DFT results

Formula & Symmetry & System & Method & Remark & Result & experiment \\
\hline
Rb$_2$HOBr & P2$_1$/m & - & hybrid DFT (HSE06) & - & calculated direct band gap 4.917 eV & - \\
barium calcium phosphide BaCaP$_2$ & P$\bar{6}$m2 & - & MACE-MPA-0 (machine-learned potential) & - & compression modulus 48 GPa & - \\
BaOsCoO6 & P312 & neutral F interstitial, 27-atom cell & DFT (r2SCAN) & - & total spin moment m$_s$ of the cell 2 μ_B; largest local magnetic moment (spin contribution) 0.493 μ_B & - \\
ZrTiCu & P4/nmm & - & TM & - & density of states N(E) averaged over approximately E$_F$ ± 0.2 eV 0.679 states/eV per atom & - \\
Ga$_7$P$_2$As$_5$ & I$\bar{4}$m2 & - & DFT (r2SCAN) & - & lattice parameter along the a axis 3.963 angstrom; c lattice constant 39.22 angstrom & - \\
Hf4SeSTe6 & P3m1 & - & DFT (LDA) & doubtful: it includes the strain energy of another functional's geometry & Hf$_2$SeTe$_3$–Hf$_2$STe$_3$ mixing energy (P$\bar{3}$m1 endmembers as reference) -0.296 meV/atom & - \\
Y2Sc3In2N7 & R3m & Zr substituting for Sc (site 3 of 3), 1 in 9 & DFT (r2SCAN) & - & lattice parameter along the a axis 3.311 angstrom; c lattice constant 56.04 angstrom; mean dopant–neighbour distance over the 6 closest atoms 2.261 angstrom; atomic volume change ΔΩ/Ω$_0$ 0.194 % & - \\
GeSSe & P21/c & sheet, 1 layer & r2SCAN+D3(BJ) & - & cleavage energy 0.25 J m-2 & - \\
Ag$_2$Cu$_5$ intermetallic & R$\bar{3}$m & (11$\bar{2}$0) surface plane, 6.7 Å thick film & r2SCAN+D3(BJ)-ATM & - & surface formation energy 1.53 J m-2 & - \\
Zn3S2Te & Imm2 & neutral Te-on-S antisite, 30-atom cell & GW (G0W0 from HSE06) & - & calculated maximum gap around the Fermi energy 2.696 eV; calculated ε(lowest unoccupied) − ε(highest occupied) 2.696 eV & - \\
BaBF$_5$ (100) & Pmn2$_1$ & 5.0 Å thick film & PBEsol+D3 & - & VBM depth below vacuum 8.81 eV & - \\
Ti$_2$Rh intermetallic & I4/mmm & (001) surface plane, 19.4 Å thick film & r2SCAN+D3(BJ)-ATM & - & surface formation energy 3.11 J m-2 & - \\
lithium ytterbium copper phosphide LiYbCu$_2$P$_2$ & P$\bar{3}$m1 & (10$\bar{1}$0) surface plane, 3.4 Å thick film & DFT (r2SCAN) & - & mean nearest-neighbour (NN) spacing 2.340 angstrom; slab thickness between the outermost nuclei 2.215 angstrom; minimum interatomic distance 2.225 angstrom & - \\
molybdenum hemicarbide (Mo$_2$C) & Pnnm & (001) surface plane, 10.5 Å thick film & HISS & - & workfunction 4.60 eV & Mo2C (phase not stated): work function = 4.74 eV \\
RhPO5 & C2/c & neutral P interstitial, 28-atom cell & PBEsol+DMFT & - & largest persistent d-electron local moment in the paramagnet 0.771 μ_B; instantaneous d-shell moment (maximum over sites) 1.443 μ_B & - \\
MoCo3 & Pmmn & (100) surface, 6.0 Å film & DFT (r2SCAN) & doubtful & density of states N(E) averaged over approximately E$_F$ ± 0.2 eV 0.896 states/eV per atom; spin polarization near E$_F$ -17.91 %; largest local magnetic moment (spin contribution) 1.450 μ_B & - \\